Na1 O1 Tl1 (Cm, No. 8) | G0W0 from r2SCAN (with r2SCAN's spin-orbit coupling added) | theoretical direct bandgap E_g,dir (G0W0 with SOC) 2.73 eV | theoretical minimum direct gap minus fundamental gap from G0W0 with spin-orbit coupling 0.31 eV
ordered Cd0.5Zn0.5Se (R3m, No. 160) | r2SCAN+rVV10 with independent particles and r2SCAN+rVV10's gap | ion-clamped dielectric constant within the independent-particle approximation (IPA) 6.78 | polarization-dependent absorption edge shift 0.18 eV
Ru1 Th1 (Pm-3m, No. 221) | r²SCAN | formation energy -0.33 eV atom⁻¹; vs observed: Ru1 Th1 (orthorhombic, Cmcm): formation enthalpy -121.8 kJ/mol (298 K)
Ca2 Sb1 Se4 Tl1 (Cmmm, No. 65) | HSE | theoretical direct band gap 0.32 eV